Simulation summary

| crystal | system | theory | remark | CBM depth below vacuum [eV] |
|---|---|---|---|---|
| ScGeBiTe4 | sheet, +0.5% biaxial strain in its plane | PBEsol | doubtful | 4.84 |